Simulation summary

Crystal	Space group	System	Functional	Remark	Result
MoW3O8	No. 8	neutral W monovacancy (VW) (site 3 of 3), 36 atoms per supercell	DFT-HSE06	-	mean density of states in a window of roughly ±0.4 eV centred on EF 0.073 states/eV per atom
Cu3TiS4	No. 121	neutral S monovacancy (VS), 32 atoms per supercell	DFT-r2SCAN	-	mean density of states in a window of roughly ±0.4 eV centred on EF 0.599 states/eV per atom
YSi2	P6/mmm	Re substituting for Y, 12.5% Re	r2SCAN+rVV10	-	mean density of states in a window of roughly ±0.4 eV centred on EF 0.379 states/eV per atom
MnIrBa2O6	No. 225	neutral Ir monovacancy (VIr), 40 atoms per supercell	DFT-r2SCAN	doubtful	mean density of states in a window of roughly ±0.4 eV centred on EF 0.428 states/eV per atom; DOS spin polarization near EF 63.03 %; M_tot per cell 21.17 Bohr magnetons
Sc3Ni7P4	C2/m	neutral Ni vacancy (site 1 of 4), 28-atom cell	HSEsol	-	mean density of states in a window of roughly ±0.4 eV centred on EF 0.404 states/eV per atom
Rh4Mg8Ca	No. 139	substitutional Pd impurity at the Rh site (PdRh), 6.25% Pd doping	DFT-r2SCAN	doubtful: the average over energy may be far from the value at the Fermi level itself, and can even change the other way	mean density of states in a window of roughly ±0.4 eV centred on EF 0.464 states/eV per atom
NiReMn2Y2Si4	No. 82	-	vdW-DF2	-	mean density of states in a window of roughly ±0.4 eV centred on EF 0.674 states/eV per atom; DOS spin polarization near EF -7.71 %; highest spin magnetic moment among all atomic sites 2.329 Bohr magnetons
CuNi4Zr	No. 216	neutral antisite Ni on the Cu sublattice (NiCu), 24 atoms per supercell	DFT-HSE06	-	mean density of states in a window of roughly ±0.4 eV centred on EF 0.423 states/eV per atom
ScCuZnAl	F-43m	Mn substituting for Sc, 1 in 8	DFT-PBEsol	-	mean density of states in a window of roughly ±0.4 eV centred on EF 0.318 states/eV per atom; DOS spin polarization near EF 3.91 %; M_tot per cell 4.301 Bohr magnetons; highest spin magnetic moment among all atomic sites 3.549 Bohr magnetons
ZnAu4PdMg2	No. 123	-	r2SCAN+rVV10+SOC	-	mean density of states in a window of roughly ±0.4 eV centred on EF 0.292 states/eV per atom
TaSn2PtSe8	P3m1	-	vdW-DF-cx	-	mean density of states in a window of roughly ±0.4 eV centred on EF 0.228 states/eV per atom
CuPdSr2As2	No. 187	substitutional La impurity at the Sr site (LaSr), sublattice concentration 1/8	OFR2	doubtful	mean density of states in a window of roughly ±0.4 eV centred on EF 0.208 states/eV per atom
CuPtBa2Sb2	No. 187	substitutional Ge impurity at the Sb site (GeSb) (next to 3 Pt), sublattice concentration 1/8	HISS	-	mean density of states in a window of roughly ±0.4 eV centred on EF 0.258 states/eV per atom
MoHfS2Te2	No. 187	substitutional Bi impurity at the Te site (BiTe), 12.5% Bi doping	DFT (LDA)	-	mean density of states in a window of roughly ±0.4 eV centred on EF 0.470 states/eV per atom
MgIr2Sn2	Pmmn	-	DFT-r2SCAN	-	mean density of states in a window of roughly ±0.4 eV centred on EF 0.379 states/eV per atom
CoHfSi	No. 62	-	DFT-HSE06	-	mean density of states in a window of roughly ±0.4 eV centred on EF 0.487 states/eV per atom
HfW3N2	P4mm	neutral W vacancy (site 3 of 3), 24-atom cell	rev-vdW-DF2	-	mean density of states in a window of roughly ±0.4 eV centred on EF 0.471 states/eV per atom
Y4GeSnSe2	I-4m2	neutral Ge vacancy, 32-atom cell	mBEEF	-	mean density of states in a window of roughly ±0.4 eV centred on EF 0.253 states/eV per atom
CuYbSb	No. 194	-	HSE12s	doubtful	mean density of states in a window of roughly ±0.4 eV centred on EF 0.052 states/eV per atom
AlNi2	No. 62	-	DFT-PBEsol	-	mean density of states in a window of roughly ±0.4 eV centred on EF 0.621 states/eV per atom; Hill-averaged shear modulus GH 74.08 GPa; isotropic Young's modulus in the Voigt–Reuss–Hill (VRH) scheme 196.7 GPa; Voigt-Reuss-Hill Poisson ratio ν_VRH 0.328; speed of sound (longitudinal, polycrystalline) 6.363 km/s; polycrystalline transverse sound velocity 3.221 km/s
Nb3Co8Al	P3m1	-	DFT-r2SCAN	-	mean density of states in a window of roughly ±0.4 eV centred on EF 1.059 states/eV per atom; DOS spin polarization near EF -29.87 %; highest spin magnetic moment among all atomic sites 1.784 Bohr magnetons
BaCaMgZn	F-43m	-	r2SCAN+SOC	-	mean density of states in a window of roughly ±0.4 eV centred on EF 0.818 states/eV per atom
Pd9Y2La	No. 123	substitutional Lu impurity at the Y site (LuY), sublattice concentration 1/4	DFT-HSE06	-	mean density of states in a window of roughly ±0.4 eV centred on EF 0.233 states/eV per atom
PdIn	Pm-3m	-	HSE03	-	mean density of states in a window of roughly ±0.4 eV centred on EF 0.286 states/eV per atom
cubic perovskite NbBaO3	-	substitutional Ge impurity at the Nb site (GeNb), 12.5% Ge doping	DFT-r2SCAN	-	mean density of states in a window of roughly ±0.4 eV centred on EF 0.269 states/eV per atom
211 MAX phase vanadium aluminum carbide	-	substitutional Zr impurity at the vanadium site (Zr_V), sublattice concentration 1/16	DFT-r2SCAN	-	mean density of states in a window of roughly ±0.4 eV centred on EF 0.528 states/eV per atom
Sc4S3	Cmmm	neutral S vacancy (site 1 of 2), 28-atom cell	r2SCAN-L	-	mean density of states in a window of roughly ±0.4 eV centred on EF 0.653 states/eV per atom
L21 SnCo2Mn	-	substitutional Ni impurity at the Co site (NiCo), sublattice concentration 1/16	DFT (LDA)	-	mean density of states in a window of roughly ±0.4 eV centred on EF 0.563 states/eV per atom; M_tot per cell 40.41 Bohr magnetons; highest spin magnetic moment among all atomic sites 3.084 Bohr magnetons
PdMg5	No. 123	neutral Pd monovacancy (VPd), 24 atoms per supercell	vdW-DF-cx	-	mean density of states in a window of roughly ±0.4 eV centred on EF 0.380 states/eV per atom
WCrN2	No. 8	substitutional Mo impurity at the Cr site (MoCr), sublattice concentration 1/8	OFR2	-	mean density of states in a window of roughly ±0.4 eV centred on EF 0.437 states/eV per atom; DOS spin polarization near EF 0.12 %; M_tot per cell 1.468 Bohr magnetons; highest spin magnetic moment among all atomic sites 2.734 Bohr magnetons
GaFe	No. 166	substitutional Cd impurity at the Ga site (CdGa) (site 1 of 3), sublattice concentration 1/13	DFT-r2SCAN	-	mean density of states in a window of roughly ±0.4 eV centred on EF 0.472 states/eV per atom; DOS spin polarization near EF -59.23 %; M_tot per cell 31.84 Bohr magnetons; highest spin magnetic moment among all atomic sites 2.780 Bohr magnetons
CrTiLiNaSe4	No. 10	-	DFT-r2SCAN	-	mean density of states in a window of roughly ±0.4 eV centred on EF 0.331 states/eV per atom; DOS spin polarization near EF 98.20 %; highest spin magnetic moment among all atomic sites 3.256 Bohr magnetons